DFT results

Formula  Symmetry  System  Functional  Remark  Result
Pb$_2$CdSnTe$_4$  #160  -  DFT-HSE06  -  volume 32.2 Å³ per atom
InAlCl$_6$  #5  free-standing 2D crystal, 4 layers thick  r2SCAN+D3(BJ)  -  cleavage energy 0.19 J/m²
Hf$_2$Pt$_2$AlSb  #122  (110) facet, d$_{slab}$ = 8.8 Å  vdW-DF-cx  -  work function 3.78 eV
Cs$_3$RbGd$_4$Se$_8$  #166  -  PET-OMat-S (machine-learned potential)  -  bulk modulus 33 GPa
MnRh$_5$In$_4$  #123  (110) facet, d$_{slab}$ = 4.5 Å  DFT-r2SCAN  -  density of states within about 0.2 eV of the Fermi level 0.673 states/eV per atom; spin polarisation near the Fermi level 0.32 %; largest spin moment on one atom 4.142 μB
CdO  #59  neutral missing cadmium atom (v$_{\mathrm{Cd}}$) (site 1 of 2), simulation box of 24 atoms  revTPSS  -  calculated gap between filled and empty levels 0.000 eV
TiRu$_5$Si$_4$  #123  (110) facet, d$_{slab}$ = 8.3 Å  SOGGA  -  density of states within about 0.2 eV of the Fermi level 0.474 states/eV per atom
Sc$_2$S$_3$  #70  cadmium replacing scandium (Cd$_{\mathrm{Sc}}$) (site 1 of 2), 1-in-16 replacement  DFT-r2SCAN  -  lattice constant a 7.417 Å; lattice constant b 10.40 Å; lattice constant c 22.22 Å; mean distance from the doped site to its 6 nearest neighbours 2.686 Å; change in volume per atom 0.337 %
MgYRh  #189  (10-10) facet, d$_{slab}$ = 18.8 Å  DFT-PBEsol  -  calculated band gap 0.00 eV
TaRh$_2$Al  #139  -  DFT-PBEsol  without LO-TO splitting  top optical phonon 312 cm⁻¹
O1-NiO2  P-3m1  Ta substituting for Ni, 1 in 9  r2SCAN+D3(BJ)  doubtful  lattice constant c 4.423 Å
Ba$_2$MgF$_6$  #164  (10-10) facet, d$_{slab}$ = 5.0 Å  vdW-DF2  -  ionization potential 5.92 eV
TaRu$_6$Al$_5$  #12  -  optB86b-vdW  -  density of states within about 0.4 eV of the Fermi level 0.655 states/eV per atom
CrMnRuSb  #216  (110) facet, d$_{slab}$ = 8.6 Å  DFT-r2SCAN  doubtful  work function 4.24 eV
TiZr2TaSe8  C2/m  -  r2SCAN+D3(BJ)  -  lattice constant a 25.38 Å; lattice constant b 3.653 Å; lattice constant c 6.329 Å
YZnGa2  P4/mmm  neutral Y vacancy, 32-atom cell  BEEF-vdW  -  density of states within about 0.4 eV of the Fermi level 0.400 states/eV per atom